Calculated properties

Formula	Space group	Case	Theory	Remark	Highest optical phonon frequency at Γ [cm⁻¹]
TaNb4	R-3m	-	DFT-r2SCAN	without LO-TO splitting	189
LaCu₂Zn₂B	P4/mmm	-	DFT-PBEsol	without LO-TO splitting	504
ZrV₃	Fm-3m	-	DFT-PBEsol	without LO-TO splitting	236
AuInTe₄	C2/m	(001) plane strained biaxially by -3%	DFT-PBEsol	without LO-TO splitting	162